- Li2PbThBr8 [P-1]: r²SCAN+rVV10 ⟨V<sub>Bader</sub>⟩(Li) 3.9 Å³, ⟨V<sub>Bader</sub>⟩(Pb) 25.4 Å³, ⟨V<sub>Bader</sub>⟩(Th) 21.3 Å³, ⟨V<sub>Bader</sub>⟩(Br) 41.4 Å³